## HfO2 [Pca21], Ti on Hf's site next to a vacancy of O, charge +1, spin 1/2, on the O site with 4 Hf at a mean 2.18 Å, about C1 symmetry
r²SCAN on HSE06 geometries results
remark: the electron may be partly the host's own
net spin on all the Hf atoms: 0.06 electrons
net spin on all the O atoms: 0.13 electrons
net spin on all the Ti atoms: 0.81 electrons